formula & symmetry & functional & remark & result \\
\hline
SnHfSi2O8 & P2/m & DFT-LDA & - & harmonic mean of the directional hole effective masses 1.490 m_e \\
SrCaAlNbO6 & F-43m & vdW-DF-cx & - & harmonic mean of the directional hole effective masses 1.143 m_e; Hill-averaged shear modulus G_H 117.2 GPa; VRH-averaged elastic modulus E 289.7 GPa; frequency of the highest optical mode at Γ in the computed cell 870.0 cm-1; polycrystalline Poisson's ratio ν (Hill average) 0.236; polycrystalline longitudinal elastic wave velocity v_l 8.314 km s⁻¹ \\
monoclinic Cd3Zn2SeSTe3 & Cm & TM & - & harmonic mean of the directional hole effective masses 0.213 m_e \\
trigonal MgPb7SSe7 & P3m1 & DFT-LDA & - & harmonic mean of the directional hole effective masses 0.228 m_e \\
Be2CuAlS4 & I-42m & MVS & doubtful & harmonic mean of the directional hole effective masses 1.337 m_e \\
monoclinic Ag2HfBr5Cl & Cm & rVV10 & doubtful & harmonic mean of the directional hole effective masses 1.475 m_e \\
CdZn4SeTe4 & R3m & r2SCAN+D4 & - & harmonic mean of the directional hole effective masses 0.309 m_e \\
tetragonal AgPbTeF & P4/nmm & rev-vdW-DF2 & doubtful & harmonic mean of the directional hole effective masses 0.638 m_e \\
RbCdPBr3Cl3 & P1 & DFT (PBEsol) & doubtful & harmonic mean of the directional hole effective masses 4.511 m_e \\
Ga2SSe2 & Imm2 & TASK & - & harmonic mean of the directional hole effective masses 1.183 m_e \\
orthorhombic RbAu2PS4 & I222 & DFT (PBEsol) & - & harmonic mean of the directional hole effective masses 0.557 m_e; Hill-averaged shear modulus G_H 7.11 GPa; VRH-averaged elastic modulus E 18.91 GPa; polycrystalline Poisson's ratio ν (Hill average) 0.330; polycrystalline longitudinal elastic wave velocity v_l 2.304 km s⁻¹ \\
trigonal KMgBiCl6 & P312 & PBEsol+D3 & - & harmonic mean of the directional hole effective masses 3.283 m_e \\
hexagonal SnZnSe2 & P63mc & vdW-DF2 & - & harmonic mean of the directional hole effective masses 0.530 m_e \\
monoclinic CsTlIn2Cl4 & P2/m & AM05 & doubtful & harmonic mean of the directional hole effective masses 1.320 m_e \\
rhombohedral NbGaBr6 & R-3 & DFT (PBEsol) & - & harmonic mean of the directional hole effective masses 0.879 m_e; Hill-averaged shear modulus G_H 8.69 GPa; VRH-averaged elastic modulus E 21.21 GPa; elastic stiffness c11 23.80 GPa; elastic stiffness c12 4.68 GPa \\
Rb6OTe2 & P-3m1 & r2SCAN+D3(BJ)-ATM & doubtful & harmonic mean of the directional hole effective masses 5.161 m_e \\
trigonal CsZnBiBr6 & P312 & DFT-LDA & doubtful & harmonic mean of the directional hole effective masses 3.922 m_e \\
tetragonal BaPbF4 & P4/mmm & r2SCAN meta-GGA & - & harmonic mean of the directional hole effective masses 2.660 m_e \\
triclinic GeB2ZrS3O3 & P1 & DFT (PBEsol) & - & harmonic mean of the directional hole effective masses 1.946 m_e; Hill-averaged shear modulus G_H 16.90 GPa; VRH-averaged elastic modulus E 44.82 GPa; polycrystalline Poisson's ratio ν (Hill average) 0.326; polycrystalline longitudinal elastic wave velocity v_l 4.531 km s⁻¹ \\
trigonal LiYSeTe & P3m1 & r2SCAN+rVV10 & - & harmonic mean of the directional hole effective masses 0.388 m_e \\
rhombohedral ScBi3S6 & R-3 & r2SCAN meta-GGA & - & harmonic mean of the directional hole effective masses 1.010 m_e \\
tetragonal Ba2YO3F & P4/nmm & DFT (PBEsol) & - & harmonic mean of the directional hole effective masses 1.170 m_e \\
Ba2Bi2O2Te2S & C2/m & r2SCAN meta-GGA & doubtful & harmonic mean of the directional hole effective masses 0.426 m_e \\
monoclinic Mg2AlGa3O8 & Cm & DFT (PBEsol) & doubtful & harmonic mean of the directional hole effective masses 1.648 m_e \\